{"formula": "Co1 Ir1 Ni2 Sc4", "sg": "R-3m", "xc": "r²SCAN+rVV10", "DOS near E_F (about ±0.2 eV) [states/eV per atom]": 0.596}
{"formula": "B2 Mo2 Ta1", "sg": "P4/mbm", "case": "(100) slab, 6.1 Å thick film", "xc": "DFT (r2SCAN)", "DOS near E_F (about ±0.2 eV) [states/eV per atom]": 0.710}
{"formula": "Fe2 Pd1 Ti3", "sg": "P4/mmm", "case": "(110) slab, 4.1 Å thick film", "xc": "DFT (r2SCAN)", "DOS near E_F (about ±0.2 eV) [states/eV per atom]": 0.851}
{"formula": "Rh2Pd", "sg": "P-3m1", "xc": "DFT (PBEsol)", "DOS near E_F (about ±0.2 eV) [states/eV per atom]": 1.607, "⟨v_F⟩ [10⁵ m/s]": 3.677}
{"formula": "Co1 Cr1 P1", "sg": "Pnma", "case": "(010) slab, 5.2 Å thick film", "xc": "DFT-LDA", "remark": "doubtful: the run may have ended in a false, metastable or unconverged electronic or spin state", "DOS near E_F (about ±0.2 eV) [states/eV per atom]": 1.958, "largest local magnetic moment (spin contribution) [μB]": 0.000}
{"formula": "Bi1 Ca2 Pd2", "case": "(100) thin film, film thickness ~8 Å, plane indexed on the ordered lattice", "xc": "hybrid DFT (HSE06)", "remark": "doubtful", "DOS near E_F (about ±0.2 eV) [states/eV per atom]": 0.283}
{"formula": "Ca2 Sr5", "sg": "C2/m", "xc": "r²SCAN+D4", "DOS near E_F (about ±0.2 eV) [states/eV per atom]": 1.242}
{"formula": "Nb1 Se1 Ti1", "sg": "P4/nmm", "case": "nanosheet, 1-layer slab", "xc": "MS-B86bl", "DOS near E_F (about ±0.2 eV) [states/eV per atom]": 0.606}
{"formula": "As2 Mo1 Sc6", "sg": "P-62m", "case": "(10-10) slab, 6.3 Å thick film", "xc": "r²SCAN+SOC", "DOS near E_F (about ±0.2 eV) [states/eV per atom]": 0.703}
{"formula": "V3W3N4", "sg": "P4mm", "case": "(110) surface, 4.1 Å film", "xc": "r²SCAN+SOC", "DOS near E_F (about ±0.2 eV) [states/eV per atom]": 0.537}
{"formula": "Hf1 Pt1 Ru1 Si2", "sg": "I-4m2", "case": "(100) slab, 5.9 Å thick film", "xc": "DFT (r2SCAN)", "DOS near E_F (about ±0.2 eV) [states/eV per atom]": 0.658}
{"formula": "Hf1 Nb11", "sg": "Cmmm", "case": "(010) slab, 20.9 Å thick film", "xc": "AM05", "DOS near E_F (about ±0.2 eV) [states/eV per atom]": 1.469}
{"formula": "Ga2 Sr5", "sg": "C2/c", "case": "(001) slab, 8.1 Å thick film", "xc": "DFT (r2SCAN)", "DOS near E_F (about ±0.2 eV) [states/eV per atom]": 1.086}
{"formula": "As1 Cu1 O1 Pd1", "sg": "P4/nmm", "case": "(100) slab, 3.9 Å thick film", "xc": "hybrid DFT (HSE06)", "remark": "doubtful", "DOS near E_F (about ±0.2 eV) [states/eV per atom]": 0.104}
{"formula": "Ga1 In1 Pt4 Y2", "sg": "P-3m1", "case": "(10-10) slab, 11.5 Å thick film", "xc": "DFT (r2SCAN)", "DOS near E_F (about ±0.2 eV) [states/eV per atom]": 0.487}
{"formula": "Ni2 Sc2 Zr3", "sg": "C2/m", "case": "(001) slab, 15.0 Å thick film", "xc": "DFT (r2SCAN)", "DOS near E_F (about ±0.2 eV) [states/eV per atom]": 0.926}
{"formula": "Co5 Fe1 Pd1", "sg": "R3m", "case": "(11-20) slab, 6.3 Å thick film", "xc": "DFT (PBEsol)", "DOS near E_F (about ±0.2 eV) [states/eV per atom]": 1.127, "spin polarization near the Fermi level [%]": -71.84, "largest local magnetic moment (spin contribution) [μB]": 2.947}
{"formula": "Sc2MoMn", "sg": "P4mm", "xc": "HISS", "DOS near E_F (about ±0.2 eV) [states/eV per atom]": 0.424, "⟨v_F⟩ [10⁵ m/s]": 3.181}
{"formula": "Bi1 Sc1 Zr2", "sg": "Cmcm", "case": "(001) slab, 6.4 Å thick film", "xc": "DFT (PBEsol)", "DOS near E_F (about ±0.2 eV) [states/eV per atom]": 1.057}
{"formula": "tetratantalum hafnium pentacarbide", "sg": "I4/m", "case": "(100) slab, 10.6 Å thick film", "xc": "DFT (PBEsol)", "DOS near E_F (about ±0.2 eV) [states/eV per atom]": 0.373}
{"formula": "ruthenium monohydride", "sg": "Fm-3m", "case": "(110) slab, 5.6 Å thick film", "xc": "DFT (r2SCAN)", "DOS near E_F (about ±0.2 eV) [states/eV per atom]": 0.693}
{"formula": "NbIr4Al5", "sg": "P4/mmm", "case": "(101) surface, 8.7 Å film", "xc": "DFT (PBEsol)", "DOS near E_F (about ±0.2 eV) [states/eV per atom]": 0.427}
{"formula": "Au1 Ba1 Sn1", "sg": "P63/mmc", "case": "(11-20) slab, 7.0 Å thick film", "xc": "r²SCAN+SOC", "remark": "doubtful", "DOS near E_F (about ±0.2 eV) [states/eV per atom]": 1.038}
{"formula": "Ge4 Ir1 Rh1", "sg": "I41/amd", "case": "(110) slab, 4.2 Å thick film", "xc": "DFT (r2SCAN)", "DOS near E_F (about ±0.2 eV) [states/eV per atom]": 0.439}
{"formula": "TiMo4", "sg": "R-3m", "case": "(0001) surface, 13.6 Å film", "xc": "r²SCAN+rVV10", "DOS near E_F (about ±0.2 eV) [states/eV per atom]": 0.620}
{"formula": "AuIn8Bi2", "sg": "C2/m", "case": "(001) surface, 14.5 Å film", "xc": "DFT (PBEsol)", "remark": "doubtful", "DOS near E_F (about ±0.2 eV) [states/eV per atom]": 0.367}
{"formula": "Ge2 Ir1 La1 Mg1", "sg": "I-4m2", "case": "(100) slab, 10.4 Å thick film", "xc": "rev-vdW-DF2", "DOS near E_F (about ±0.2 eV) [states/eV per atom]": 0.538}
{"formula": "Ag1 Al1 Cd2 O4", "sg": "I-42m", "xc": "DFT-LDA", "DOS near E_F (about ±0.2 eV) [states/eV per atom]": 0.193}
{"formula": "PtPdCu2", "case": "(110) film, about 8 Å thick", "xc": "OFR2", "DOS near E_F (about ±0.2 eV) [states/eV per atom]": 1.469}
{"formula": "Al2 Pd8 Sb1", "sg": "C2/m", "case": "(100) slab, 13.2 Å thick film", "xc": "optB88-vdW", "DOS near E_F (about ±0.2 eV) [states/eV per atom]": 0.403}
{"formula": "Br2 Ca3 Cu2 O4", "sg": "I4/mmm", "case": "nanosheet, 2 layers thick", "xc": "r²SCAN+D3(BJ)-ATM", "DOS near E_F (about ±0.2 eV) [states/eV per atom]": 0.141}
{"formula": "Fe6Co5Ni", "sg": "P-3m1", "case": "(10-10) surface, 10.3 Å film", "xc": "DFT (r2SCAN)", "DOS near E_F (about ±0.2 eV) [states/eV per atom]": 0.555, "spin polarization near the Fermi level [%]": -53.02}